First-principles data

Task: estimate the rev-vdW-DF2 result for the reaction Co(CO)4(g) + 2/3 Si3H8(g) → CoSi2(s) + 4 CO(g) + 8/3 H2(g) (remark: this method missed its lab check, putting depositions too far uphill).
Answer: reaction energy (electronic) 0.46 eV, reaction Gibbs energy at 200 °C with all gaseous species at partial pressures of 1 bar -2.56 eV, reaction Gibbs energy at 300 °C with all gaseous species at partial pressures of 1 bar -3.13 eV and reaction Gibbs energy at 400 °C with all gaseous species at partial pressures of 1 bar -3.69 eV

Q: What does scalar-relativistic Hartree-Fock give for a single gas-phase pair of neutral Mg and As atoms (lowest electronic state found, classical scattering by the repulsive part of the potential, by centre-of-mass energy) (remark: not checked against measurements)?
A: The transport cross-section σtr at E = 100 eV is 3.12 Å², the transport cross-section σtr at E = 300 eV is 1.79 Å², the transport cross-section σtr at E = 1000 eV is 0.888 Å² and the transport cross-section σtr at E = 3000 eV is 0.405 Å².

Task: estimate the PBEsol + non-self-consistent spin-orbit coupling on rescaled r2SCAN geometries result for a free-standing 0.44 nm thick (0001) film of Nb1 Si2 in P6222 (2 atomic layers).
Answer: DOS at EF 0.557 states/(eV atom)

Task: estimate the r2SCAN+rVV10 result for a substrate-free (001) film of beta-Ga2O3 (C2/m) made up of 6 cationic layers (indexed on a 12.2 × 3.0 × 5.8 Å cell, 2×1 cell, with 4 H2O taken up on each face per 37 Å² cell) (remark: not checked against measurements).
Answer: energy relative to the bulk β (C2/m) phase and free H2O at 0 K -162.3 meV per cation

Q: What does r2SCAN meta-GGA give for a defect pair of tin incorporated on the hafnium sublattice and an oxygen vacancy defect in monoclinic HfO2 in P21/c (on the O site with 3 Hf neighbours at a mean 2.08 Å, net spin 1 μB at charge -1 and 0 μB at charge -2) (remark: such energies were too low in their lab check)?
A: The vertical photoionisation energy for electron release from charge state -2 is 0.95 eV.

Task: estimate the rev-vdW-DF2//r2SCAN+rVV10 result for the etch step HF(g) → F (on 1 Ti) + H (on 1 O) (HF splitting its H-F bond, starting over Ti and O) on fluorinated anatase TiO2(001), with 4.7 terminal F per nm² (1.28 nm² cell) (remark: not checked against measurements; other bonds change too).
Answer: net energy change ΔE from infinitely separated reactants to the lowest-energy product structure found for the same dissociation (whether or not bonded as in the equation) -0.82 eV

Q: What does a collision-limit estimate on ωB97M-V//PBE0-D3(BJ) give for the gas-phase reaction HfH(NMe2)3 → HfH(NMe2)2 + NMe2 (remark: not checked against measurements)?
A: The upper-limit estimate of log10(k∞ / s⁻¹) at T = 200 °C is -25.5, the upper-limit estimate of log10(k∞ / s⁻¹) at T = 300 °C is -17.5 and the upper-limit estimate of log10(k∞ / s⁻¹) at T = 400 °C is -12.0.

Task: estimate the r2SCAN ΔSCF on r2SCAN+rVV10 geometries result for a surface Ti atom (bonded to 8 Si, and to N of the adsorbate; 0.1 Å above the adsorbate-free surface's top heavy atom) beside intact adsorbed SiMe2(NMe2)2 on bare TiSi2 (001) substrate (C54 phase) (coverage 0.64 per nm²) (remark: its lab check passed, but had no case like this; the thin slab distorts; the surface is metastable, as it has a lower form).
Answer: binding energy offset of the titanium 2p3/2 photoemission peak from the substrate's own peak 0.75 eV, Ti 2p3/2 core-level shift excluding final-state screening, relative to the same line of the substrate 1.15 eV and Ti 2p3/2 final-state shift vs. the substrate line -0.40 eV

Task: estimate the HSE06 on r2SCAN geometries result for a Ga atom (neighbours O at 1.88, 1.89, 1.95, 1.99 and 2.00 Å; nearest metal Ga at 3.11 Å; 5.58 Å from the defect) at an O vacancy holding one H (charge 0; as H on metal; the missing O was bonded to 2 Ga and 1 Zn; nearest metals Zn at 1.9 Å, Ga at 1.9 Å, Ga at 2.3 Å, Zn at 3.3 Å and Ga at 3.3 Å) in amorphous Ga-Zn-O with Ga:Zn = 1:1 (remark: a learned potential made the glass; this form is never the stable one in HSE06).
Answer: Ns↑ − Ns↓ in the atom's PAW sphere -0.001 electrons, np↑ − np↓ within the atomic PAW sphere -0.002 electrons and l = 2 spin population in the atom's PAW augmentation sphere 0.000 electrons

Task: estimate the r2SCAN+rVV10 result for one Re atom on substrate-free graphene with a V6 hole (one C6 ring removed) and one H attached to each of its 6 rim atoms (remark: this method missed its lab check; a second code binds it more weakly).
Answer: energy at the penetration transition state, referenced to the free atom -0.19 eV

Q: What does PBE0-D3(BJ) give for the gas-phase reaction TiCp2Cl2 + SiH4 → TiCp2HCl + SiH3Cl (remark: not checked against measurements)?
A: The enthalpy of activation at 298 K (one step, relative to separated reactants) is 109.4 kJ mol⁻¹ and the entropic term ΔS‡ of the one-step barrier at 298 K and 1 bar, measured from separated reactants is -140 J/(mol K).

Task: estimate the CCSD(T)//ωB97X-D3(BJ) result for the gas-phase dissociative electron attachment e⁻ + SiF(OEt) → Si(OEt)⁻ + F (remark: not checked against measurements).
Answer: thermodynamic threshold energy at 0 K 6.07 eV

Task: estimate the r2SCAN + transition-state theory with a kT/h prefactor result for a C DB (C3≡C•, central C on a top-layer Si site) near the SiO2/4H-SiC interface (polar faces, model 4) (0.9 Å into the 4H-SiC from interface 1, the Si face, (0001), of 4H-SiC against SiO2, total charge +1, reaction: C-H + H in a bond of the channel → bare C + H2) (remark: one path at one site in one model; the bonds that change differ from those named; the reactants have a lower arrangement; the same calculation in HSE06 missed its lab check).
Answer: log10 of the ZPE-corrected forward rate constant in s⁻¹ at 125 °C -8.9 and log10 of the ZPE-corrected forward rate constant in s⁻¹ at 400 °C 0.3

Task: estimate the r2SCAN-D4//ωB97X-D3(BJ) result for the gas-phase dissociative ionization e⁻ + Al(OiPr) → Al + OiPr⁺ (rearranged) + 2 e⁻ (remark: not checked against measurements).
Answer: thermodynamic threshold energy at 0 K 10.56 eV

Task: estimate the r2SCAN meta-GGA result for Pca2₁ ZrO2 with Y on 6.25% and Nb on 6.25% of the cation sites ((001) film at 0% biaxial strain, one quasi-random Zr28Y2Nb2O64 cell) (remark: not checked against measurements).
Answer: a-axis length 5.293 Å, b-axis lattice parameter 5.080 Å and lattice constant c 5.107 Å

Q: What does r2SCAN meta-GGA give for an O atom (bonded to 2 In and 1 Zn; 3.66 Å from the defect) at an O vacancy holding one H (charge -1; as H on metal; the missing O was bonded to 2 In and 1 Zn; nearest metals In at 1.8 Å, In at 1.8 Å, Zn at 2.0 Å, Ga at 3.0 Å and Ga at 3.4 Å) in amorphous InGaZnO4 generated with a cooling rate of 3 K/ps (remark: such values missed their lab check; a learned potential made the glass; metals trap two of the electrons, and in HSE06 such forms are almost never as stable as charge +1)?
A: The C_Q(¹⁷O) is 4.62 MHz and the asymmetry ηQ of the quadrupole coupling tensor is 0.84.

Task: estimate the CCSD(T)//ωB97X-D3(BJ) result for the gas-phase dissociative ionization e⁻ + Te(SiMe3)2 → Te(SiMe3)⁺ + SiMe3 + 2 e⁻ (remark: not checked against measurements).
Answer: thermodynamic threshold energy at 0 K 10.90 eV

Q: What does DFT (PBEsol) give for wurtzite AlN with In on 16.7% of the cation sites ((0001) film at +3% biaxial strain, one quasi-random Al40In8N48 cell, uniform polarization reversal through the layered hexagonal structure) (remark: the same calculation in r2SCAN+rVV10 missed its lab check; real films switch at far lower fields)?
A: The homogeneous-switching coercive field from the path's steepest slope, forward is 25.8 MV/cm and the intrinsic switching field from the maximum slope of the energy path, backward is 25.7 MV/cm.

Q: What does ωB97X-D3(BJ) give for gaseous CoCp(C2H4)2 (name: (cyclopentadienyl)bis(ethylene)cobalt)?
A: The ZPE correction is 5.337 eV.

Q: What does PW6B95-D3(BJ)//ωB97X-D3(BJ) give for the prereaction complex for C6H5NH2(g) + Si(OH)(OSiH3)3(g) → H2O(g) + Si(OSiH3)3(NHC6H5)(g) (singlet; second reactant: a molecular model of a lone silanol; surface modeled: silica) (remark: not checked against measurements)?
A: The enthalpy relative to the separated reactants at 298 K is -34.3 kJ mol⁻¹.

Task: estimate the scalar-relativistic r2SCAN result for a single gas-phase pair of neutral Sc and Y atoms (lowest electronic state found, relative to the separate atoms) (remark: not checked against measurements).
Answer: pair potential V(r) at r = 0.6 Å 834.1 eV, pair potential V(r) at r = 0.7 Å 511.2 eV, pair potential V(r) at r = 0.8 Å 319.6 eV, pair potential V(r) at r = 0.9 Å 200.0 eV, pair potential V(r) at r = 1 Å 129.1 eV and pair potential V(r) at r = 1.1 Å 84.50 eV

Q: What does LAK on r2SCAN geometries give for Ia-3 In2O3 with 9.5×10²⁰ Zr atoms/cm³ occupying 3.12% of the In positions (periodic array of neutral dopants, site beside 6 O, at the undoped r2SCAN lattice, site symmetry 2, no spin-orbit coupling) (remark: not checked against measurements; another form is close in energy, and other methods may prefer it)?
A: The doped-to-undoped band velocity ratio at the Fermi surface, corrected for supercell band folding is 0.97, the spectral weight retained by the unfolded band at EF is 98 %, the relative Zr weight in the band's Fermi-surface states is 0.4 % and the site-projected band weight at the Fermi surface (replaced atom, before doping) is 1.7 %.

Task: estimate the TASK on r2SCAN+rVV10 geometries result for 2H-phase MoS2 (P63/mmc) with 4.17% V-for-Mo substitution (dopant concentration 7.7×10²⁰ cm⁻³) (bulk layered crystal, periodic array of neutral dopants, at the undoped r2SCAN+rVV10 lattice, no spin-orbit coupling) (remark: the same calculation in HSE06 missed its lab check; the band edge that is followed isn't the host's outermost in this method).
Answer: calculated Eg(doped) − Eg(undoped), taken between host-like band edges -0.060 eV

Task: estimate the r2SCAN meta-GGA result for a single F-for-O substitution in an amorphous oxide with cation composition In:Ga:Zn = 2:3:1 (at an O site originally bonded to Ga at 1.87 Å, In at 2.12 Å, In at 2.14 Å) (remark: a learned potential made the glass; not checked against measurements; one site in one model; in a larger cell the conduction band may take its electrons; includes a lasting rearrangement of the glass).
Answer: (-/+) CTL below the CBM -0.45 eV